DFT results

AlGaInN3 (space group P3m1, No. 156) was studied in LMBJ (remark: doubtful), where its hole mass (harmonic mean over directions) equals 0.637 m_e.
ordered Ga0.6Al0.4P0.6As0.4 (space group R3m, No. 160) was studied in r2SCAN (remark: without LO-TO splitting), where its highest zone-center phonon frequency equals 454 cm-1.